Within r2SCAN meta-GGA, R3m InGaZnO4 with 25% of the Ga atoms replaced by Sb (3.1×10²¹ cm⁻³) (Ga and Zn each in their own layers, supercell of neutral dopants, lattice constants from undoped r2SCAN, m dopant site) (remark: not checked against measurements) is found to have an eigenstrain along the c axis of 0.281 %, a lattice strain ε_⊥c for an unconstrained cell of 1.051 %, a linear lattice dilation per unit dopant density of 2.59 Å³ and a calculated band gap change due to dopant-induced lattice strain alone of -0.079 eV.
Within r2SCAN meta-GGA, an O atom (bonded to 1 In and 2 Ga; 3.33 Å from the defect) at an O vacancy with one H 2.1 Å away (charge -1; as H on metal; the missing O was bonded to 3 Ga; the metals nearest to the vacant site are Ga at 1.7 Å, In at 1.7 Å, Ga at 2.7 Å, Ga at 3.3 Å and Ga at 3.4 Å) in amorphous In-Ga oxide (In:Ga = 1:1) (remark: such values missed their lab check; a learned potential made the glass; metals trap two of the electrons, and in HSE06 such forms are almost never as stable as charge +1; includes a lasting rearrangement of the glass) is found to have a ¹⁷O quadrupole coupling constant (C_Q) of 3.54 MHz and a quadrupolar asymmetry parameter η_Q of 0.67.
A gain peak (mostly the symmetric C-H stretch of CH3 bonded to In) in the infrared difference spectrum (after less before, reacting groups only, field normal to the surface, 20 cm-1 line width) of the step O-SiMe3* + InMe3 → O-InMe2* + SiMe4 (earlier: SiMe3(NMe2) binds at O-H and loses NMe2 as HNMe2) on hydroxylated α-cristobalite SiO2(101) (single silanols, 4.9 OH/nm²) (1.6 nm² per periodic cell) was studied in r2SCAN+rVV10 (remark: such values missed their lab check in r2SCAN+rVV10; the product may have lower forms), where its band position (harmonic approximation) equals 3032 cm^-1.
Ca on Al's site next to Ga on Al's site in wurtzite AlN in P63mc (charge +1, spin 1, about C1 symmetry, nucleus: Ga with 4 N at 1.92 to 1.95 Å, part of the defect, 1.95 Å from the atom with the most spin) was studied in DD-PBE0 on HSE06 geometries (remark: the isotropic part lacks core polarization), where its ⁶⁹Ga isotropic hyperfine coupling equals -43.6 MHz and its dipolar hyperfine coupling T(⁶⁹Ga) (A∥ = A_iso + 2T) equals 0.95 MHz.
Within r2SCAN meta-GGA, a complex of one oxygen vacancy and 2 hydrogen atoms near the interface of SiO2 on the polar surfaces of GaN (0.7 Å deep in a-SiO2 on Ga-face GaN (0001), interface 1) (remark: one site in one model; a metastable level in HSE06; the same calculation in HSE06 missed its lab check) is found to have a +2/+1 trap level above the GaN valence band edge of 1.79 eV and a +1/0 trap level above the GaN valence band edge of 0.65 eV.
Within B2GP-PLYP-D3(BJ)//ωB97X-D3(BJ), the gas-phase dissociative electron attachment e⁻ + Sc(tBu)Cl2 → Sc(tBu)Cl + Cl⁻ (remark: not checked against measurements) is found to have a reaction threshold energy from thermochemistry at 0 K of 1.90 eV.
Within HSE06 on r2SCAN geometries, a hydroxyl's H at interstitial H (charge +1) in amorphous 2:1:1 indium-gallium-zinc oxide (remark: such values missed their lab check, which had only other elements; a learned potential made the glass; some sites aren't minima in HSE06; some sites include a lasting rearrangement of the glass) is found to have an absolute ²H quadrupole coupling constant C_Q, averaged over the 3 sites where the attached O is coordinated by 1 In and 2 Zn of 0.219 MHz.
Within DD-PBE0 on HSE06 geometries, a substitutional C impurity at the O site adjacent to a substitutional Ti impurity at the Hf site (C_O–Ti_Hf) in ferroelectric orthorhombic hafnium(IV) oxide (charge -1, spin 1/2, on the O site with 3 Hf at a mean 2.10 Å, about C1 symmetry, nucleus: Hf with 6 O at 2.03 to 2.29 Å and 1 C at 2.25 Å, 2.25 Å from the atom with the most spin) (remark: this charge is never the stable one; the electron may be partly the host's own) is found to have a net spin within the atom's Voronoi cell of 0.009 electrons.
Within DD-RSH-CAM, a substitutional Ce impurity at the Ga site (Ce_Ga) in α-gallium sesquioxide (remark: less sure for a partly filled d or f shell; the host's gap may be too wide; not checked against measurements) is found to have a donor level (+1/0) above E_v of 4.39 eV and a donor ionization energy (+1/0) of 1.50 eV.
gaseous TeF5 (name: tellurium pentafluoride) was studied in binary-encounter-Bethe (BEB) theory on G0W0 levels//ωB97X-D3(BJ) (remark: not checked against measurements), where its Maxwellian electron-impact ionization rate coefficient at T_e = 2 eV equals 2.3e-17 m³/s, its Maxwellian electron-impact ionization rate coefficient at T_e = 3 eV equals 3.9e-16 m³/s, its Maxwellian electron-impact ionization rate coefficient at T_e = 5 eV equals 4.6e-15 m³/s and its Maxwellian electron-impact ionization rate coefficient at T_e = 10 eV equals 3.8e-14 m³/s.
Within harmonic transition-state theory on RPBE//rev-vdW-DF2, MoO2Br2(a) → MoOBr2(a) + O(a) on Si-terminated Mo3Si(110) predosed to a coverage of 14.8 H atoms/nm² (slab cell with a surface area of 1.35 nm²) (remark: the layer rearranges into a higher form than its reference, and a lower one may exist; the barrier may be too high, as the path starts above the reactants' lowest state; may be too fast, as any rise to the separated fragments isn't counted) is found to have a log10(k_f/s⁻¹) at 200 °C of 1.9, a log10(k_f/s⁻¹) at 300 °C of 3.9 and a log10(k_f/s⁻¹) at 400 °C of 5.3.
polar orthorhombic (Pca21) Hf0.25Zr0.75O2 with Al on 6.25% of the cation sites and compensating vacancies on 1.56% of the O sites (stress-free, one Zr23Hf7Al2O63 SQS, monodomain, 1 = long axis, 3 = polarization direction with fluorite as the nonpolar reference) was studied in r2SCAN+rVV10 (remark: not checked against measurements), where its piezoelectric stress coefficient e31 equals -1.49 C m⁻², its piezoelectric stress coefficient e32 equals -1.81 C m⁻², its piezoelectric stress coefficient e15 equals -0.21 C m⁻² and its piezoelectric stress coefficient e24 equals 1.01 C m⁻².
the attack of aqueous HF on SiH(GeH3)(OH)–H (molecular model of SiGe) with Si–H bond rupture (3 extra explicit H2O, [etchant] = 1 M, associative pathway) was studied in ωB97M-V/SMD//B3LYP-D4 (remark: this method missed its lab check), where its electronic complexation energy (reactant complex minus separated reactants) equals -29.8 kJ mol⁻¹, its ΔE_elec of TS1 (Si–F formation, 2 H transfers) vs. separated reactants equals 0.8 kJ mol⁻¹, its electronic energy of the intermediate adduct with respect to the isolated reactants equals -4.7 kJ mol⁻¹, its electronic energy of transition state 2, where the silicon–hydrogen bond breaks and hydrogen is transferred, relative to infinitely separated reactants equals 21.2 kJ mol⁻¹ and its electronic energy of the product complex relative to the isolated reactants equals -107.6 kJ mol⁻¹.
CH2N* → CH2* + N*, Al/Cu-terminated θ-CuAl2(101) was studied in RPBE//rev-vdW-DF2 (remark: not checked against measurements; the surface itself rearranges), where its ΔE_rxn (species adsorbed separately) equals -0.44 eV.
Within CCSD(T) with measured sublimation enthalpies, the reaction Rh(CH2CHCH2)3(g) + 3/2 CH3OH(g) → Rh(s) + 3 CH3CHCH2(g) + 3/2 HCHO(g) is found to have an enthalpy of reaction at 298 K of -0.51 eV.
Cl substituting for Mo at the coincidence interface of tetragonal MoSi2(110) with TiN(001) (substituting on the most compressed Mo site, one solute atom per 1.06 nm², matched at 6:12 surface cells, rotated by 1.7°, TiN strained by 2.7% and -3.8%) was studied in r2SCAN meta-GGA (remark: not checked against measurements; an idealized interface, with no sites tried inside the TiN), where its segregation energy from substitutional solution in the MoSi2 bulk (negative when the solute is bound) equals -0.65 eV.
A surface O atom (bonded to H and Zr; accepting an H bond from O; 0.8 Å above the adsorbate-free surface's top heavy atom) beside intact adsorbed BuOH on hydroxylated monoclinic ZrO2(-111) surface (4.5 bridging OH/nm²) (adsorbate coverage of 0.75 per nm²) was studied in r2SCAN+rVV10 (remark: a bond of the surface opens), where its O–H bond length equals 0.96 Å, its O–Zr bond length equals 2.13 Å and its d(H···A) of the H-bond accepted from O equals 1.45 Å.
A Zn atom (neighbours O at 1.90, 1.98, 2.03 and 2.04 Å; nearest metal Zn at 2.69 Å) in amorphous 1:3:6 indium-gallium-zinc oxide (defect-free quenched configuration #7) was studied in r2SCAN ΔSCF (remark: not checked against measurements; a learned potential made the glass), where its Zn 2p XPS binding energy shift vs. the mean over Zn atoms in the defect-free film equals 0.44 eV.
Within r2SCAN-D4/SMD//B3LYP-D4 with 12 explicit outer waters, the aqueous equilibrium [Ni(C10H12N2O8)(H2O)]²⁻ ⇌ [Ni(C10H12N2O8)(OH)]³⁻ + H⁺ (ligand, in any protonation state: ethylenediaminetetraacetate) (remark: the same calculation in ωB97M-V/SMD missed its lab check; the method's mean absolute error on like measurements is 2.6 log units; a species may have a lower form) is found to have an acid dissociation exponent at 25 °C of 12.7.
A Zn atom (bonded to 4 O; 3.33 Å from the defect) at an O vacancy (charge +2; the missing O was bonded to 4 Zn; nearest metals Zn at 2.3 Å, Zn at 2.4 Å, Zn at 2.6 Å, Zn at 3.3 Å and Zn at 3.4 Å) in a-Ga-Zn-O (cation ratio Ga:Zn = 1:5) was studied in r2SCAN meta-GGA (remark: such values missed their lab check; a learned potential made the glass; the sign means little, as η is near 1), where its electric quadrupole interaction constant C_Q(⁶⁷Zn) equals 18.0 MHz and its quadrupolar asymmetry parameter η_Q equals 0.98.
an additional Cl atom in a-W2C (mean across supercells) was studied in r2SCAN meta-GGA (remark: not checked against measurements; a most stable site has a host atom moved to another place, and a lower one may have been missed; a site's energy may be too low, if the glass itself settled; a learned potential made the glass), where its zero-point energy correction to E_sol at the most stable site, Cl2(g) reference equals 0.04 eV.
OH⁻-induced Si–Si cleavage of SiH2F-SiH3 in water (cluster model for Si) (3 extra explicit H2O, [etchant] = 1 M, associative pathway) was studied in LC-ωPBE-D3(BJ)/SMD//B3LYP-D4 (remark: this method missed its lab check; rough, as its top isn't a saddle), where its ΔG‡ at 25 °C (maximum rise in G from the reactants or any prior minimum) equals 32.8 kJ mol⁻¹ and its lg(k/s⁻¹) per bond from Eyring theory at 25 °C and c(etchant) = 1 mol/L equals 7.1.
Within PBE0-D3(BJ) on r2SCAN+rVV10 geometries, the reaction Al-O + H2 → Al-H + H-O of one molecule with one Al-O bond in Al3O3N glass (at one 1.78 Å bond picked for a low product, with the attacked Al bonded to 4 O and 1 N, and the leaving O to 3 Al at angles of 131° and 134° to the bond) (remark: a learned potential made the glass; the attacked bond doesn't fully break) is found to have a calculated supercell bandgap at the Γ point in the transition state of 5.73 eV and a calculated Γ-point band gap of the product supercell of 5.64 eV.
Within r2SCAN meta-GGA, Si on Al's site next to interstitial O in α-Al2O3 in R-3c (charge -3, C1 symmetry, local vibrational mode: the only one found about its light atoms, mostly of atoms other than the defect's Si and O) (remark: may depend on the cell's size and k-points) is found to have a fraction of the mode's kinetic energy on one O atom 1.78 Å from the defect Si atom of 0.51, a fraction of the mode's kinetic energy on one O atom 1.72 Å from the defect Si atom of 0.20, a proportion of the vibrational mode's kinetic energy localised on the oxygen of the defect of 0.08 and a fraction of the mode's kinetic energy on a nearby O atom of 0.08.
layered hexagonal (held flat) AlN with Zn on 12.5% of the cation sites and Sn on 12.5% of the cation sites (stress-free, one quasi-random Al36Zn6Sn6N48 cell) was studied in r2SCAN meta-GGA (remark: not checked against measurements), where its energy relative to the wurtzite phase equals 281.2 meV per formula unit.
the aqueous cleavage of the Si-C bond of Si(OH)3-CH2Si(OH)3 (a cluster model of SiC or SiCO) by water (3 further explicit waters, in pure water, an alternative to the lowest path found, direct path with no adduct) was studied in LC-ωPBE-D3(BJ)/SMD//B3LYP-D4 (remark: this method missed its lab check), where its ΔG‡ at 25 °C (maximum rise in G from the reactants or any prior minimum) equals 193.4 kJ mol⁻¹.
Within r2SCAN meta-GGA, interstitial B near the interface of HfO2/SiO2 on Si(001) (model 2) (0.0 Å into the amorphous SiO2 from interface 3, the second interface of SiO2 with HfO2, bonded to 2 O at charge +3, bonded to 2 Hf + 1 O at charge -1, Fermi level at the VBM of Si, against α-rhombohedral B) (remark: one site in one model; a lower electronic state wasn't relaxed; not checked against measurements) is found to have a ΔE_f, charge state -1 of 4.77 eV.
the gas-phase ligand-exchange reaction VOCl3 + Al(C2H5)3 → VO(C2H5)Cl2 + Al(C2H5)2Cl was studied in PBE0-D3(BJ) on a saddle from the learned potential OrbMol-v2 (remark: not checked against measurements; DFT didn't confirm this saddle), where its relative electronic energy of the singlet TS for step 2 of 2 (separated reactants taken as zero) equals -51.7 kJ mol⁻¹.
A substitutional Si impurity at the As site adjacent to a Ga vacancy defect (Si_As–Vac_Ga) in zincblende gallium monoarsenide (charge -1, spin 1/2, about Cs symmetry, nucleus: As with 4 Ga at 2.45 to 2.47 Å, 3.99 Å from the atom with the most spin, mean of 2 alike) was studied in PBEsol on HSE06 geometries (remark: this charge is never the stable one; not a gapped ground state in this method), where its quadrupole coupling constant e²qQ/h of ⁷⁵As equals 6.94 MHz and its net spin within the atom's Voronoi cell equals 0.028 electrons.
Within r2SCAN meta-GGA, cubic SrTiO3 (Pm-3m) with W on 6.25% of the Ti sites (1.0×10²¹ cm⁻³) (periodic array of neutral dopants, at the undoped r2SCAN lattice) (remark: not checked against measurements) is found to have a SOC correction to E_F − E_C in a rigid-band model of the pristine host at equal electron density of 0.010 eV.
Within HSE06 on r2SCAN geometries, an O atom (of a hydroxyl; neighbours Ga at 1.96 Å (which has 6 O), Zn at 2.01 Å (4 O), Ga at 2.13 Å (5 O); H at 0.983 Å; 0.98 Å from the defect) at interstitial H (charge -1; as a hydroxyl; nearest metals Zn at 2.4 Å, Ga at 2.4 Å, Ga at 2.4 Å, Ga at 2.5 Å and Ga at 2.7 Å) in amorphous 1:4:1 indium-gallium-zinc oxide (remark: such values missed their lab check; a learned potential made the glass; metals trap two of the electrons, and in HSE06 such forms are almost never as stable as charge +1; includes a lasting rearrangement of the glass) is found to have a ¹⁷O quadrupole coupling constant (C_Q) of -4.54 MHz and a quadrupolar asymmetry parameter η_Q of 0.05.
LuCu2 in No. 74 was studied in PBEsol + Boltzmann transport (remark: the same calculation in r2SCAN missed its lab check), where its ρ_ph along the a axis at 673 K equals 29.0 μΩ·cm, its b-axis phonon-limited resistivity at 673 K equals 44.2 μΩ·cm, its electron-phonon resistivity at 673 K along [001] equals 58.6 μΩ·cm and its phonon-limited electrical resistivity at 673 K, averaged over directions equals 40.5 μΩ·cm.